Computed values

Task: estimate the r2SCAN+rVV10 result for Pb2HgCl6 [Pnnm].
Answer: Vzz(Pb) 5.41 ×10²¹ V/m² and ηQ(Pb) 0.48

Task: estimate the DFT-r2SCAN result for tetragonal yttrium zirconium copper silicide YZrCu4Si4 [P4/mmm].
Answer: Vzz(Cu) -0.80 ×10²¹ V/m², ηQ(Cu) 0.27, Cu NQCC (absolute value) 4.24 MHz and highest ν_NQR(Cu) 2.14 MHz

Task: estimate the r2SCAN+rVV10 result for orthorhombic cesium silver zinc sulfide CsAgZnS2 [Cmme].
Answer: Vzz(Zn) 1.52 ×10²¹ V/m², ηQ(Zn) 0.19, Zn NQCC (absolute value) 4.47 MHz, highest ν_NQR(Zn) 1.33 MHz, Vzz(S) 2.97 ×10²¹ V/m² and ηQ(S) 0.08

Task: estimate the r2SCAN+rVV10 result for triclinic C24H22O12P4Rb2 [P-1].
Answer: Vzz(Rb) 2.75 ×10²¹ V/m², ηQ(Rb) 0.25, Rb NQCC (absolute value) 8.86 MHz and highest ν_NQR(Rb) 4.48 MHz

Q: What does DFT-r2SCAN give for rhombohedral calcium palladium antimonide CaPd2Sb [R-3m]?
A: The Vzz(Ca) is -2.77 ×10²¹ V/m², the ηQ(Ca) is 0.00, the Ca NQCC (absolute value) is 2.73 MHz, the highest ν_NQR(Ca) is 0.585 MHz, the Vzz(Pd) is 9.11 ×10²¹ V/m² and the ηQ(Pd) is 0.00.

Task: estimate the DFT-r2SCAN result for Y5ScSe6 [C2/m].
Answer: Vzz(Sc) 0.27 ×10²¹ V/m², ηQ(Sc) 0.12, Sc NQCC (absolute value) 1.42 MHz and highest ν_NQR(Sc) 0.304 MHz

Q: What does DFT-r2SCAN give for BaNiZnGa2 [P4/mmm]?
A: The Vzz(Ba) is -2.19 ×10²¹ V/m², the ηQ(Ba) is 0.00, the Ba NQCC (absolute value) is 12.5 MHz, the highest ν_NQR(Ba) is 6.24 MHz, the Vzz(Ni) is -0.83 ×10²¹ V/m² and the ηQ(Ni) is 0.00.

Q: What does DFT-r2SCAN give for monoclinic calcium nickel germanide Ca3NiGe3 [C2/m]?
A: The Vzz(Ni) is 2.76 ×10²¹ V/m², the ηQ(Ni) is 0.05, the Ni NQCC (absolute value) is 10.8 MHz and the highest ν_NQR(Ni) is 5.41 MHz.

Q: What does r2SCAN+rVV10 give for monoclinic francium barium tantalum sulfide FrBaTaS4 [P21/m]?
A: The Vzz(Fr) is 9.52 ×10²¹ V/m², the ηQ(Fr) is 0.05, the Vzz(Ba) is -7.92 ×10²¹ V/m², the ηQ(Ba) is 0.73, the Ba NQCC (absolute value) is 45.2 MHz and the highest ν_NQR(Ba) is 24.5 MHz.

Q: What does DFT-r2SCAN give for tetragonal Cu4GeP8 [I41/a]?
A: The Vzz(Cu) is 3.89 ×10²¹ V/m², the ηQ(Cu) is 0.27, the Cu NQCC (absolute value) is 20.7 MHz, the highest ν_NQR(Cu) is 10.5 MHz, the Vzz(Ge) is -0.15 ×10²¹ V/m² and the ηQ(Ge) is 0.00.

Task: estimate the DFT-r2SCAN result for orthorhombic HoAsSe [Pnma].
Answer: Vzz(As) -32.0 ×10²¹ V/m², ηQ(As) 0.19, As NQCC (absolute value) 240 MHz, highest ν_NQR(As) 121 MHz, Vzz(Se) -4.03 ×10²¹ V/m² and ηQ(Se) 0.28

Task: estimate the DFT-r2SCAN result for trigonal rubidium silver zinc fluoride Rb3Ag2ZnF9 [P-3m1].
Answer: Vzz(Ag) 3.65 ×10²¹ V/m², ηQ(Ag) 0.02, Vzz(Zn) 1.30 ×10²¹ V/m², ηQ(Zn) 0.13, Zn NQCC (absolute value) 3.84 MHz and highest ν_NQR(Zn) 1.15 MHz

Task: estimate the r2SCAN+rVV10 result for K2CuVTe4 [Fddd].
Answer: Vzz(K) -0.35 ×10²¹ V/m², ηQ(K) 0.82, K NQCC (absolute value) 0.514 MHz, highest ν_NQR(K) 0.284 MHz, Vzz(Cu) -0.82 ×10²¹ V/m² and ηQ(Cu) 0.46

Task: estimate the r2SCAN+rVV10 result for cubic potassium tin antimonide K8SnSb4 [Fd-3m].
Answer: Vzz(Sn) 0.00 ×10²¹ V/m², Vzz(Sb) 38.4 ×10²¹ V/m², ηQ(Sb) 0.00, Sb NQCC (absolute value) 505 MHz and highest ν_NQR(Sb) 151 MHz

Task: estimate the DFT-r2SCAN result for trigonal Rb3Ac(AsO4)2 [P-3m1].
Answer: Vzz(Ac) -1.09 ×10²¹ V/m², ηQ(Ac) 0.00, Vzz(As) -7.82 ×10²¹ V/m², ηQ(As) 0.00, As NQCC (absolute value) 58.8 MHz and highest ν_NQR(As) 29.4 MHz

Q: What does r2SCAN+rVV10 give for orthorhombic potassium platinum protactinium telluride KPtPaTe3 [Cmcm]?
A: The Vzz(K) is 0.175 ×10²¹ V/m², the ηQ(K) is 0.38, the K NQCC (absolute value) is 0.255 MHz and the highest ν_NQR(K) is 0.131 MHz.

Task: estimate the r2SCAN+rVV10 result for orthorhombic Ba3TiBi3 intermetallic [Cmce].
Answer: Vzz(Ti) 2.58 ×10²¹ V/m², ηQ(Ti) 0.27, Ti NQCC (absolute value) 15.4 MHz and highest ν_NQR(Ti) 3.28 MHz

Task: estimate the r2SCAN+rVV10 result for rhombohedral thallium bismuth titanium selenide Tl3Bi3TiSe8 [R-3m].
Answer: Vzz(Tl) -8.95 ×10²¹ V/m², ηQ(Tl) 0.65, Vzz(Bi) -4.76 ×10²¹ V/m², ηQ(Bi) 0.40, Bi NQCC (absolute value) 48.6 MHz and highest ν_NQR(Bi) 7.99 MHz

Task: estimate the DFT-r2SCAN result for LiCdInCl6 [P-31c].
Answer: Vzz(Li) -0.012 ×10²¹ V/m², ηQ(Li) 0.00, Li NQCC (absolute value) 0.011 MHz, highest ν_NQR(Li) 0.006 MHz, Vzz(Cd) -0.24 ×10²¹ V/m² and ηQ(Cd) 0.00

Task: estimate the r2SCAN+rVV10 result for monoclinic thallium scandium plutonium sulfide Tl2ScPuS4 [P2/m].
Answer: Vzz(Sc) 0.85 ×10²¹ V/m², ηQ(Sc) 0.64, Sc NQCC (absolute value) 4.53 MHz and highest ν_NQR(Sc) 0.928 MHz

Task: estimate the r2SCAN+rVV10 result for monoclinic C12H16N2O4 [P21/c].
Answer: Vzz(N) -6.71 ×10²¹ V/m², ηQ(N) 0.35, N NQCC (absolute value) 3.32 MHz and highest ν_NQR(N) 2.78 MHz

Task: estimate the DFT-r2SCAN result for ErNiC2 [Amm2].
Answer: Vzz(Ni) -0.80 ×10²¹ V/m², ηQ(Ni) 0.22, Ni NQCC (absolute value) 3.13 MHz, highest ν_NQR(Ni) 1.58 MHz, Vzz(C) -2.69 ×10²¹ V/m² and ηQ(C) 0.25

Task: estimate the DFT-r2SCAN result for Hf4Mn3Co [P2/m].
Answer: Vzz(Co) 1.65 ×10²¹ V/m², ηQ(Co) 0.39, Co NQCC (absolute value) 16.7 MHz and highest ν_NQR(Co) 3.53 MHz

Task: estimate the DFT-r2SCAN result for Rb2Ni2CoS4 [Fmmm].
Answer: Vzz(S) 3.31 ×10²¹ V/m², ηQ(S) 0.94, S NQCC (absolute value) 5.56 MHz and highest ν_NQR(S) 3.16 MHz

Q: What does DFT-r2SCAN give for orthorhombic lanthanum palladium oxide La2PdO4 [Cmce]?
A: The Vzz(La) is 9.16 ×10²¹ V/m², the ηQ(La) is 0.24, the La NQCC (absolute value) is 45.6 MHz and the highest ν_NQR(La) is 9.72 MHz.

Q: What does DFT-r2SCAN give for orthorhombic YMgInGa intermetallic [Pmmm]?
A: The Vzz(In) is -12.1 ×10²¹ V/m², the ηQ(In) is 0.93, the In NQCC (absolute value) is 226 MHz, the highest ν_NQR(In) is 34.9 MHz, the Vzz(Ga) is 7.74 ×10²¹ V/m² and the ηQ(Ga) is 0.78.

Q: What does r2SCAN+U give for triclinic Sr2CoTeO6 [P-1]?
A: The Vzz(Sr) is 2.79 ×10²¹ V/m², the ηQ(Sr) is 0.94, the Sr NQCC (absolute value) is 20.6 MHz, the highest ν_NQR(Sr) is 3.17 MHz, the Vzz(Co) is 8.79 ×10²¹ V/m² and the ηQ(Co) is 0.01.

Task: estimate the r2SCAN+rVV10 result for Na5InSe4 [P21/m].
Answer: Vzz(In) -2.08 ×10²¹ V/m², ηQ(In) 0.47, In NQCC (absolute value) 38.8 MHz and highest ν_NQR(In) 6.35 MHz

Task: estimate the DFT-r2SCAN result for orthorhombic La3Ir3Ga intermetallic [Cmcm].
Answer: Vzz(Ga) 13.3 ×10²¹ V/m², ηQ(Ga) 0.22, Ga NQCC (absolute value) 55.1 MHz and highest ν_NQR(Ga) 27.8 MHz

Task: estimate the DFT-r2SCAN result for Sc5Mg2RhPt2 [P4/mbm].
Answer: Vzz(Mg) -0.56 ×10²¹ V/m², ηQ(Mg) 0.22, Mg NQCC (absolute value) 2.71 MHz, highest ν_NQR(Mg) 0.806 MHz, Vzz(Rh) -2.31 ×10²¹ V/m² and ηQ(Rh) 0.00

Task: estimate the DFT-r2SCAN result for tetragonal Sr3Zn2 intermetallic [P4/mbm].
Answer: Vzz(Zn) 1.59 ×10²¹ V/m², ηQ(Zn) 0.23, Zn NQCC (absolute value) 4.70 MHz and highest ν_NQR(Zn) 1.40 MHz

Q: What does DFT-r2SCAN give for LaPdP [P63/mmc]?
A: The Vzz(La) is -1.81 ×10²¹ V/m², the ηQ(La) is 0.00, the La NQCC (absolute value) is 9.01 MHz, the highest ν_NQR(La) is 1.93 MHz, the Vzz(P) is -3.68 ×10²¹ V/m² and the ηQ(P) is 0.00.